According to RPA+ on HSE06's orbitals, vacancy-assisted diffusion of substitutional Si on Ti sites in anatase TiO2 (-4 charge state) (remark: this method missed its lab check) has a migration barrier along [1 0 0] of 2.25 eV.

According to r²SCAN, a (10-11)-oriented GdCuO2 surface [P6_3/mmc] (terminated by a half-occupied layer of Gd, with O beneath) has a magnetization integrated within the sphere around each topmost Gd atom of 6.72 μB.